When SiH2Cl* on Si-terminated C54-TiSi2(111) with 1.7 preadsorbed C6H6* per nm² (cell cross-section 1.82 nm^2) is calculated with RPBE//rev-vdW-DF2 (remark: the same calculation in rev-vdW-DF2 missed its lab check on clean surfaces), the energy of formation from SiH4(g), HCl(g) and H2(g) is -0.75 eV. We ran PBE0-D3(BJ)/SMD//B3LYP-D4 on the aqueous-phase scission of the Si–Si bond in SiH3-SiH3 (a molecular model of silicon) by HF (with 2 extra explicit water molecules and 1 M etchant, via an associative route) (remark: this method missed its lab check) and found that its free energy of the pre-reaction complex with respect to the isolated reactants at 25 °C is 27.8 kJ/mol, its ΔG‡(TS1) relative to separated reactants (Si–F formation + 2 H transfers, 25 °C) is 113.7 kJ/mol, its relative Gibbs energy of the intermediate adduct (25 °C, separated reactants taken as zero) is 105.7 kJ/mol, its G_rel(TS2) for Si-Si scission and H transfer (T = 25 °C, isolated reactants = 0) is 113.2 kJ/mol and its relative free energy of the product complex (PC) at 25 °C, with the sum of the isolated reactants set to zero is -41.0 kJ/mol. We ran rev-vdW-DF2 on MoOCl3(ads) → MoOCl2(ads) + Cl(ads) on Mo(110) at an O precoverage of 10.7 nm⁻² (cell cross-section 1.12 nm^2) (remark: this method missed its lab check on clean surfaces' barriers; the layer rearranges into a higher form than its reference, and a lower one may exist; an adsorbed state may be short-lived; it may split as it lands; a ligand has nearly left the adsorbed molecule; the layer has a lower arrangement that the search missed) and found that its activation barrier relative to the adsorbed reactant is 0.39 eV. When the aqueous conversion of [Mg(SO4)(OH)(H2O)4]⁻ (octahedral, singlet, ligand bound by 1 sulfuryl O) to [Mg(SO4)(OH)(H2O)3]⁻ (trigonal bipyramidal, singlet, ligand bound by 1 sulfuryl O) (balanced by liquid water; ligand, in any protonation state: sulfate) is calculated with ωB97M-V/SMD//B3LYP-D4 with no outer waters (remark: not checked against measurements), the standard Gibbs energy change (ΔG°, 25 °C) is -3.4 kJ/mol. When a substrate-free (0001) slab of 6 cation planes cut from hexagonal La2O3 (space group P-3m1) (indexed on a 3.9 × 3.9 × 6.1 Å cell, 2×2 cell, bare, doped with 1 Si for La and 1 N for O per 53 Å² cell, dopants in the middle layers) is calculated with PBEsol on r²SCAN+rVV10 geometries (remark: not checked against measurements), the solution energy (taking up α-cristobalite and NH3 and giving off hexagonal La2O3 and H2O) is 3.157 eV per Si and the absolute change on doping in the vacuum-level difference between the two faces is 0.26 eV. When near-interface N_Si in the Si3N4/Si(001) system (4.3 Å from interface 1 on the Si side) is calculated with HISS (remark: one site in one model; shallow levels aren't counted), the charge state of lowest formation energy with EF at the silicon valence band edge is 1 e and the defect charge state with the Fermi level at the Si conduction band edge is -1 e. We ran binary-encounter-Bethe (BEB) theory on Hartree-Fock orbitals with an ωB97M-V threshold on gaseous ScCp2(SiH3) (name: bis(cyclopentadienyl)(silyl)scandium) (remark: not checked against measurements) and found that its total electron ionization cross section at 50 eV is 28.2 Å², its total electron ionization cross section at 70 eV is 29.3 Å², its total electron ionization cross section at 100 eV is 28.2 Å², its total electron ionization cross section at 200 eV is 22.0 Å², its total electron ionization cross section at 500 eV is 12.7 Å² and its total electron ionization cross section at 1000 eV is 7.69 Å². When gaseous MnEt(CO)4 (name: tetracarbonyl(ethyl)manganese) is calculated with PBE0-D3(BJ)//ωB97X-D3(BJ) (remark: not checked against measurements; the double hybrid and the other functionals disagree), the VIE is 8.10 eV and the adiabatic ionization potential is 7.76 eV. When a nearest-neighbor Mg(Si)–Na(i) pair in α-quartz SiO2 (space group P3221) (charge 0, spin 1/2, about C1 symmetry, nucleus: O with 1 Si at 1.64 Å, 1 Mg at 1.97 Å and 1 Na at 2.46 Å, with the most spin) is calculated with PBEsol on HSE06 geometries, the ¹⁷O A_iso is -34.8 MHz, the electron–nuclear dipolar coupling constant T for ¹⁷O (A∥ = A_iso + 2T) is -68.9 MHz, the quadrupolar coupling constant χ of oxygen-17 is -6.15 MHz and the ∫(ρ↑ − ρ↓) dV over the atom's Voronoi cell is 0.448 electrons. When the gas-phase dissociative electron attachment e⁻ + Zn(dmp)2 → Zn(dmp)⁻ (rearranged) + dmp (dmp: 3-dimethylaminopropyl) is calculated with r²SCAN-D4//ωB97X-D3(BJ) (remark: not checked against measurements), the thermochemical threshold Eth(0 K) is 2.66 eV. We ran HSE06-D3(BJ)//r²SCAN+rVV10 on the reaction PbBr* + F* + HBr(g) → PbBr2* + HF(g) at a top Pb atom (originally bonded to 7 F) on PbF2 (β polymorph), (111) surface (1.35 nm^2 surface supercell) (remark: not checked against measurements; may include a rearrangement of the surface) and found that its energy change on ligand uptake is -0.67 eV. We ran HSE06-D3(BJ)//r²SCAN+rVV10 on the reaction Zr(NMe2)* + F* + HNMe2(g) → Zr(NMe2)2* + HF(g) at a top Zr atom (originally bonded to 6 F) on ZrF4 in the amorphous phase (1.39 nm^2 surface supercell) (remark: not checked against measurements; a state may be metastable; one site of one small amorphous model) and found that its energy change on ligand uptake is 1.05 eV.